Within DFT (r2SCAN), a nanosheet of SnGeO3 [#148] (2 ML) is found to have a hole effective mass (harmonic mean over directions) of 1.883 m0.
Rh4Zr4SbAs3 [#215] was studied in hybrid DFT (HSE06), where its computed bandgap energy equals 1.6 eV.
Within DFT (LDA), CaSr5Se6 [#189] (remark: doubtful: it includes the strain energy of another functional's geometry) is found to have a ΔEf of -2.1 eV per atom.
Cl substituting for Te in Li2BaSiTe4 [I-42m] (1 in 16) was studied in PBEsol+D3(BJ), where its computed largest Eg near the Fermi energy equals 0.524 eV and its computed HOMO-LUMO gap equals 0.000 eV.
Within DFT-PBEsol, the AuCuCs2Cl2Br4(100) surface [#139] (11.2 Å thin film) is found to have an E_vac − E_CBM of 5.2 eV.
Within DFT (r2SCAN), Ga2Co3Fe [#123] (remark: doubtful) is found to have a ΔEf of -0.2 eV per atom.
A neutral Sr-on-Pb antisite in SrPb2O2Cl2 [C2/m] (28-atom cell, from the pure elements) was studied in PET-OMAD-S (machine-learned potential) (remark: doubtful: it includes the strain energy of another functional's geometry), where its E_form equals -3.6 eV.
Li5Ni7 [#25] was studied in DFT (r2SCAN), where its electronic DOS in a window of about ±0.4 eV centered on the Fermi energy equals 0.781 states/eV per atom, its spin polarization near EF equals -55.49 % and its maximum atom-resolved spin moment equals 0.599 Bohr magnetons.
Niobium on the zirconium site in WZr2Ge2 [#127] (1 out of 12) was studied in mBEEF (remark: doubtful: it includes the strain energy of another functional's geometry), where its ΔE_sub equals 1.0 eV.
A neutral Cu interstitial in Zn3Se2Te [P3m1] (24-atom cell) was studied in DD-r²SCANH, where its computed HOMO-LUMO gap equals 0.000 eV.
Within r²SCAN-L, molybdenum on the tin site in L12 SnPd3 (1 out of 8) is found to have a ΔE_sub of 2.3 eV.
Within r²SCAN+SOC, the Pd6Ge2Sb(10-10) surface [#189] (12.3 Å thin film) (remark: doubtful: it includes the strain energy of another functional's geometry) is found to have a surface energy γ of 1.3 J m⁻².
A neutral missing fluorine atom (site 1 of 2) in BiCu2AgF8 [#82] (24-atom host supercell, chemical potentials taken from the elemental phases) was studied in SevenNet-l3i5 (machine-learned potential), where its E_form equals 2.2 eV.
Within DFT-PBEsol, cadmium on the aluminum site in AlRbC2O6 [#148] (1 out of 4) is found to have a ΔE_sub of 6.5 eV.
The (001) surface of La3Co [Pnma] (13.0 Å film) was studied in DFT (r2SCAN), where its surface energy γ equals 0.9 J m⁻².
the MoVC(11-20) surface [#156] (7.4 Å thin film) was studied in optB88-vdW (remark: doubtful: it includes the strain energy of another functional's geometry), where its surface energy γ equals 3.6 J m⁻².